Computed values

Ca single atom on free-standing 1H-phase MoS2 monolayer with one Nb dopant occupying one Mo site was studied in r²SCAN+rVV10 (remark: this method missed its lab check), where its binding strength at the deepest site, measured from the isolated atom (positive if bound) equals 3.62 eV, its ΔE_TS for atom permeation, referenced to the gas-phase atom equals 4.29 eV, its energy at the most stable site relative to bulk Ca equals -1.38 eV, its ΔE_TS for passing through the sheet (ref. bulk Ca) equals 6.53 eV, its lowest-energy-site energy with respect to an adatom on the pristine monolayer equals -1.85 eV and its saddle-point energy for permeation through the sheet, relative to an adatom on the pristine sheet equals 6.05 eV.
The ligand transfer F* + HBr → Br* + HF, which hands Br to a top Sc atom (originally bonded to 5 F) on ScF3(100) at its fivefold site (1.62 nm² surface cell) was studied in r²SCAN+rVV10 (remark: not checked against measurements), where its energy change of reaction, separated reactants to products after desorption equals -0.04 eV, its ΔE_rxn (separated reactants → adsorbed products, before desorption) equals -0.47 eV and its energy change on desorption of the gaseous product equals 0.43 eV.
Within r²SCAN+rVV10, the etch step (*N)2SiF2 + HF(g) → (*N)SiF3 + *NH (HF breaking the Si-N back bond, with a neighbouring group of the surface as the proton's relay; once the site has reacted with 1 HF) on β-Si3N4(10-10) surface with 4.5 NH2 groups and 4.5 NH groups per nm² (1.32 nm² surface cell) (remark: this method missed its lab check on barriers) is found to have an activation energy E_a with respect to the adsorbed reactant state of 1.49 eV, an E(TS) − E(separated reactants) of 0.56 eV and an activation energy of the reverse reaction of 1.68 eV.
monoclinic (P21/c) ZrO2 with Sr on 6.25% of the cation sites and Ta on 12.5% of the cation sites (stress-free, one quasi-random Zr26Ta4Sr2O64 cell) was studied in PBEsol (remark: not checked against measurements), where its mean electronic dielectric constant equals 5.33.
Within LC-ωPBE-D3(BJ)/SMD//B3LYP-D4 with no outer waters and a literature proton hydration energy, the acid ionization [B(C2O4)(OH)(H2O)](aq) ⇌ H⁺(aq) + [B(C2O4)(OH)2]⁻(aq) (ligand, in any protonation state: oxalate) (remark: the same calculation in ωB97M-V/SMD missed its lab check; the method's mean absolute error on like measurements is 4.1 log units) is found to have an acid dissociation constant (pKa) at 25 °C of -5.2.
a single Ta adatom on Pt(100) was studied in transition-state theory on PBEsol with r²SCAN+rVV10's prefactor (remark: the same calculation in r2SCAN+rVV10 missed its lab check on barriers; the adatom is metastable, as it's lower once it enters or rearranges the surface; the prefactor is assumed, and may be tenfold off), where its adatom-surface atom exchange rate per path at 25 °C equals 8.6e+07 s⁻¹, its adatom-surface atom exchange rate per path at 100 °C equals 6.9e+08 s⁻¹, its adatom-surface atom exchange rate per path at 250 °C equals 7.4e+09 s⁻¹ and its adatom-surface atom exchange rate per path at 400 °C equals 2.7e+10 s⁻¹.
Within harmonic transition-state theory on RPBE//rev-vdW-DF2, the reaction ZrCp2Cl* → ZrCpCl* + (Cp)* on Si-terminated ZrSi2(021) (axes c < a < b) (remark: DFT didn't follow the whole path) is found to have a log10 k_fwd (s⁻¹) at 200 °C of 1.5, a log10 k_fwd (s⁻¹) at 300 °C of 3.6, a log10 k_fwd (s⁻¹) at 400 °C of 5.1 and a log10 k_b (s⁻¹ per site, unit coverages) at 300 °C of 1.2.
a Si monovacancy near the interface between HfSiO4 and Si(001) (0.4 Å into the Si from interface 1, the upper (001) face of Si against HfSiO4, at a site bonded to 2 O + 2 Si) was studied in HSE06 (remark: one site in one model), where its net magnetic moment (spin only) in charge state -1 equals 1 μ_B, its minimum cross-vacancy O-Si distance, q = -1 equals 1.71 Å and its maximum on-site spin moment from Hirshfeld partitioning, on Si, charge state -1 equals 0.53 μ_B.
Within PBEsol on rescaled r²SCAN geometries, the Al-S complex formed by replacing two Ru atoms with one Al and one S in ruthenium (Ru) in P63/mmc (96-site supercell, pair separation 3.63 Å, lattice-site separation 3.79 Å, 2 common host neighbors) (remark: the same calculation in r2SCAN missed its lab check on indium's pairs in Cu and Ag; the interaction reaches far, so further shells and periodic images may matter) is found to have a binding energy (positive for attraction) of 0.003 eV.
Within r²SCAN+rVV10, isolated Au_ad on Ir(111) (biaxial tension, ε = 1.5%) (remark: this method missed its lab check on metal adatoms; the program warned about an electronic state) is found to have an adsorption energy referenced to the isolated gas-phase atom (negative if bound) of -3.511 eV.
An O atom (bonded to 4 In; to 3 In without the defect; 2.37 Å from the defect) at interstitial H (charge -1; as H on metal; nearest metals In at 1.9 Å, In at 1.9 Å, In at 2.3 Å, In at 3.0 Å and Zn at 3.6 Å) in In-Zn-O in the amorphous phase (In:Zn at. ratio 5:1) was studied in HSE06 on r²SCAN geometries (remark: such values missed their lab check; a learned potential made the glass; usually not the lowest form at this charge), where its ¹⁷O C_Q equals -1.85 MHz.
An H atom (neighbours Zn at 1.64 Å (which has 3 O), Zn at 1.79 Å (4 O); nearest O at 2.77 and 2.79 Å) at interstitial H (charge -1; as H on metal; nearest metals Zn at 1.6 Å, Zn at 1.8 Å, Zn at 3.0 Å, Zn at 3.6 Å and Ga at 3.7 Å) in a-In–Ga–Zn–O with cation ratio In:Ga:Zn = 3:1:2 was studied in LAK on r²SCAN geometries (remark: such values missed their lab check, which had only other elements; a learned potential made the glass; usually not the lowest form at this charge; includes a lasting rearrangement of the glass), where its ²H NMR quadrupolar coupling parameter C_Q equals 0.062 MHz and its electric field gradient asymmetry parameter equals 0.29.